Calculated properties

formula; functional; remark; result
hydrogen interstitial in low-density a-InGaZnO4 with a density of 5.24 g cm⁻³; HSE06 (relaxed in HSE06); "a learned potential made the glass; not checked against measurements; in r2SCAN it would probably ionise first at some sites"; standard deviation over sites of the lowest single-hop migration barrier for H moving between metal atoms, charge state -1 0.28 eV
O vacancy filled by one H in amorphous In-Ga-Zn oxide, In:Ga:Zn atomic ratio 2:1:2; DFT-r2SCAN; "a learned potential made the glass; not checked against measurements; in r2SCAN it would probably ionise first at some sites"; standard deviation among sites of the lowest single-hop barrier for hydrogen hopping from a metal to a hydroxyl, charge state +1 0.26 eV
V_O defect in amorphous In-Ga oxide, In/Ga = 2/1; DD-PBE0; "a learned potential made the glass; not checked against measurements"; site-to-site standard deviation of the minimum single-hop vacancy migration barrier, q = +2 0.37 eV
H interstitial in amorphous Ga2O3; DD-PBE0; "a learned potential made the glass; not checked against measurements"; "standard deviation over sites of the lowest single-hop barrier for proton transfer to another O, charge +1 0.20 eV; standard deviation among sites of the lowest single-hop barrier for hydrogen hopping from a metal to a hydroxyl, charge state -1 0.43 eV"
O-site vacancy in amorphous quaternary In–Ga–Zn–O, In:Ga:Zn = 4:2:3; DD-PBE0; "a learned potential made the glass; not checked against measurements; in r2SCAN it would probably ionise first at most sites; a larger cell would probably lower r2SCAN's barrier at most sites"; site-to-site standard deviation of the minimum single-hop vacancy migration barrier, q = 0 0.44 eV
O vacancy holding two H in amorphous In-Ga oxide (In:Ga = 1:5); DFT-r2SCAN; "a learned potential made the glass; not checked against measurements"; "standard deviation over sites of the lowest single-hop migration barrier for H moving between metal atoms, charge state 0 0.38 eV; std. dev. over sites of the min. single-hop barrier height, 2 H on metals → H on metal + OH, q = 0 0.40 eV; scatter across sites (one standard deviation) of the lowest single-hop barrier to association of two cation-bound H atoms into H2 in charge state 0 0.29 eV"
O vacancy holding two H in amorphous In-Ga oxide (In:Ga = 1:2); HISS; "a learned potential made the glass; not checked against measurements; a larger cell would probably lower r2SCAN's barrier at some sites"; "scatter across sites (one standard deviation) of the lowest single-hop barrier to association of two cation-bound H atoms into H2 in charge state 0 0.71 eV; std. dev. over sites of the min. single-hop barrier height, 2 H on metals → H on metal + OH, q = 0 0.71 eV"
O vacancy filled by one H in amorphous In-Ga-Zn oxide, In:Ga:Zn atomic ratio 3:2:1; DD-PBE0; "a learned potential made the glass; not checked against measurements; in r2SCAN it would probably ionise first at some sites"; "standard deviation among sites of the lowest single-hop barrier for hydrogen hopping from a metal to a hydroxyl, charge state +1 0.49 eV; standard deviation over sites of the lowest single-hop migration barrier for H moving between metal atoms, charge state +1 0.71 eV"
O vacancy filled by one H in amorphous In-Ga-Zn oxide, In:Ga:Zn atomic ratio 1:4:1; DFT-HSE06; "a learned potential made the glass; not checked against measurements"; "standard deviation among sites of the lowest single-hop barrier for hydrogen hopping from a metal to a hydroxyl, charge state +1 0.16 eV; standard deviation over sites of the lowest single-hop migration barrier for H moving between metal atoms, charge state +1 0.75 eV"
H_i defect in amorphous In-Ga-Zn oxide, cation ratio In:Ga:Zn = 2:1:1; DD-PBE0; "a learned potential made the glass; not checked against measurements; in r2SCAN it would probably ionise first at some sites"; standard deviation over sites of the lowest single-hop migration barrier for H moving between metal atoms, charge state -1 0.30 eV
hydrogen interstitial (H_i) in amorphous Ga-Zn oxide with Ga:Zn = 1:1; HSE06 (relaxed in HSE06); "a learned potential made the glass; not checked against measurements; in r2SCAN it would probably ionise first at some sites"; standard deviation over sites of the lowest single-hop migration barrier for H moving between metal atoms, charge state -1 0.43 eV
vacant O site in amorphous In2O3; DD-PBE0; "a learned potential made the glass; not checked against measurements"; site-to-site standard deviation of the minimum single-hop vacancy migration barrier, q = +2 0.30 eV
H_i defect in amorphous In-Ga-Zn oxide, cation ratio In:Ga:Zn = 1:2:1; HISS; "a learned potential made the glass; not checked against measurements; in r2SCAN it would probably ionise first at some sites"; standard deviation over sites of the lowest single-hop migration barrier for H moving between metal atoms, charge state -1 0.52 eV
H_i defect in amorphous In-Ga-Zn oxide, cation ratio In:Ga:Zn = 3:1:2; DFT-r2SCAN; "a learned potential made the glass; not checked against measurements; in r2SCAN it would probably ionise first at some sites"; standard deviation over sites of the lowest single-hop migration barrier for H moving between metal atoms, charge state -1 0.42 eV
H_i defect in amorphous In-Ga-Zn oxide, cation ratio In:Ga:Zn = 1:1:2; DD-PBE0; "a learned potential made the glass; not checked against measurements; in r2SCAN it would probably ionise first at some sites"; standard deviation over sites of the lowest single-hop migration barrier for H moving between metal atoms, charge state -1 0.33 eV
O vacancy holding two H in amorphous In-Ga-Zn oxide (In:Ga:Zn = 1:3:6); HSE06 (relaxed in HSE06); "a learned potential made the glass; not checked against measurements"; "std. dev. over sites of the min. single-hop barrier height, 2 H on metals → H on metal + OH, q = 0 0.41 eV; standard deviation over sites of the lowest single-hop migration barrier for H moving between metal atoms, charge state 0 0.30 eV"